Calculated properties

compound & space group & case & theory & result \\
\hline
V2MoSi2 & P4/mbm & - & MACE-MPA-0 (machine-learned potential) & bulk modulus 217 GPa \\
MoRu3Al2 & P4/mmm & - & DFT (PBEsol) & energy of formation -0.45 eV per atom \\
PtS₂Se₂Sn & C2/m & +1.6% uniaxial strain along [001], other dimensions held & optB88-vdW & theoretical smallest direct gap 0.902 eV \\
Al₂RhRu₂Ti & Cmmm & +2.4% uniaxial strain along [010] & hybrid DFT (HSE06) & theoretical band gap 0.00 eV \\